Calculated properties

Q: What does PBEsol+D3(BJ) give for SnGe3O8 [Immm]?
A: The mixing enthalpy with respect to P42/mnm SnO$_{2}$ and P42/mnm GeO$_{2}$ is 37.99 meV per atom.